α-cristobalite SiO2(101) with 4.9 single Si-OH groups per nm², reaction O-HfCl3* + H2O + H2O → O-HfCl2(OH)* + HCl + H2O (co-reactant's ligand exchange; following O-H* + HfCl4 → O-HfCl3* + HCl; the grafted Hf is bonded to one O and one OH of the surface), 1.63 nm² surface cell | HSE06-D3(BJ)//r2SCAN+rVV10 (remark: not checked against measurements) | co-adsorption energy of both molecules before reaction (negative if bound) -1.77 eV | reaction energy (from the separated reactants to the separated products) 0.30 eV | reaction energy (from the separated reactants to the adsorbed products, before desorption) -0.52 eV | desorption energy of both gaseous products 0.82 eV